At the GW (G₀W₀@r2SCAN) level, Sr2ScTaO6 in C2/m shows a theoretical E_g^dir of 5.76 eV, a quasiparticle weight at the valence band maximum of 0.76, a quasiparticle weight at the conduction band minimum of 0.81, a theoretical band gap with SOC of 5.65 eV and a theoretical lowest direct bandgap including spin-orbit interaction of 5.72 eV.
According to r²SCAN, KNb3O8 in Cmcm has a band gap pressure coefficient of 9.3 meV/GPa, a theoretical hydrostatic deformation potential of the gap (dE_g/dlnV) of -0.57 eV, a theoretical slope of the minimum direct gap vs. ln(V/V_0) of 0.26 eV and a B of 60.5 GPa.
According to r²SCAN, LaIn₂Ge₂ in #164 has a ρλ product along the least favorable axis of 92.3 ×10⁻¹⁶ Ω m².
At the r²SCAN level, La₂FeAgC in #123 shows an optical reflectivity R at 450 nm of 48 %, an optical reflectivity R at 550 nm of 50 %, an optical reflectivity R at 633 nm of 48 % and an optical reflectivity R at 650 nm of 48 %.